Computed values

trigonal ordered Sn₀.₇₅Si₀.₇₅Ge₀.₅C [P3m1]; LDA; density of states within about 0.4 eV of the Fermi level 0.138 states/eV per atom